Formula & Space group & Method & Volume [Å^3/atom] \\
\hline
Sc₂SbTe & P4/mmm & DFT (LDA) & 23.7 \\